First-principles data

At the GGA-PBEsol level, KBaAgHfS4 (space group P-42c, tetragonal) shows a formation enthalpy of -1.3 eV per atom.
According to r²SCAN, Fr3CsBrCl3 (space group Amm2, orthorhombic) has a formation enthalpy of -2.1 eV per atom.
According to RPA@r²SCAN, Sb2Se2Te (space group R3m, rhombohedral) has a formation enthalpy of -0.2 eV per atom.
At the MACE-MPA-0 (machine-learned potential) level, LaCeMn2Al6 (space group Fm-3m, cubic) shows a formation enthalpy of -0.3 eV per atom.
At the r²SCAN level, Pt2Cu2Zn (space group R-3m, rhombohedral) shows a formation enthalpy of -0.1 eV per atom.
At the GGA-PBEsol level, RePt6Zn (space group P4/mmm) shows a formation enthalpy of -0.2 eV per atom.
At the r²SCAN+rVV10 level, ZrSnS4 (space group C2/m) (remark: doubtful: it includes the strain energy of another functional's geometry) shows a formation enthalpy of -1.2 eV per atom.
According to rMS-RPBEl, Nb2Pd3Ag (space group P4mm, tetragonal) has a formation enthalpy of -0.2 eV per atom.
According to MACE-MPA-0 (machine-learned potential), Ti4RuAu (space group P4/mmm, tetragonal) has a formation enthalpy of -0.5 eV per atom.
According to HSE, K2SCl4I2 (space group I4/mmm, tetragonal) (remark: doubtful: it includes the strain energy of another functional's geometry) has a formation enthalpy of -0.8 eV per atom.
According to AM05, FeSbTe (space group P21/c, monoclinic) (remark: doubtful: it includes the strain energy of another functional's geometry) has a formation enthalpy of -0.2 eV per atom.
According to HSE, Rh4NiPtAl6 (space group C2/m, monoclinic) has a formation enthalpy of -1.2 eV per atom.
At the r²SCAN level, Na2ZnBr4 (space group Cmmm) shows a formation enthalpy of -1.5 eV per atom.
According to GGA-PBEsol, Al5AsSe4 (space group Immm, orthorhombic) has a formation enthalpy of -0.5 eV per atom.
According to GGA-PBEsol, Ga3Al4N3As4 (space group Imm2, orthorhombic) has a formation enthalpy of -0.4 eV per atom.
At the r²SCAN level, Mn2FeGaN (space group P4/mmm) shows a formation enthalpy of -0.3 eV per atom.
According to GGA-PBEsol, SrPbW2Se8 (space group I-4) has a formation enthalpy of -0.4 eV per atom.
At the GGA-PBEsol level, thallium lead trichloride (space group Pnma, orthorhombic) shows a formation enthalpy of -1.1 eV per atom.
At the GGA-PBEsol level, MnRhCoAl (space group F-43m) shows a formation enthalpy of -0.5 eV per atom.
According to r²SCAN, RhCoAl (space group Fmmm, orthorhombic) (remark: doubtful: it includes the strain energy of another functional's geometry) has a formation enthalpy of -0.1 eV per atom.
According to r²SCAN, MgNbNi2 (space group Fm-3m) has a formation enthalpy of -0.1 eV per atom.
According to rVV10, C8H9NSe (space group P-1) has a formation enthalpy of -0.1 eV per atom.
According to r²SCAN, CdMg3S3Te (space group R3m) has a formation enthalpy of -1.3 eV per atom.
According to GGA-PBEsol, CeAsSb (space group P4/nmm, tetragonal) has a formation enthalpy of -0.9 eV per atom.